Simulation summary

crystal	case	functional	remark	defect-induced initial-state Zr 3d core-level shift for one atom 2.1 Å from the defect center [eV]	defect-induced initial-state Zr 3d core-level shift for one atom 2.2 Å from the defect center [eV]	defect-induced initial-state O 1s core-level shift for one atom 2.3 Å from the defect center [eV]	change in O 1s binding energy on introducing the defect (initial-state model, single atom, lower in value of 2 kinds of site 2.4 Å from the defect centre) [eV]	defect-induced chemical shift of the oxygen 1s binding energy (initial state, one atom, higher-valued of 2 environments at 2.4 Å from the defect centre) [eV]	defect-induced initial-state Zr 3d core-level shift for one atom 2.5 Å from the defect center [eV]
amorphous ZrO2 on amorphous Al2O3	O vacancy (charge -1; spin moment 1 μB; 1.9 Å into the amorphous ZrO2 from the interface; nearest its centre are Zr at 2.1 Å, Zr at 2.2 Å and O at 2.3 Å) in a stack	PBEsol on HSE06 geometries	atoms' shifts narrowly missed their lab check; one small model of the interface	-0.08	-0.33	-0.01	-0.21	0.11	-0.84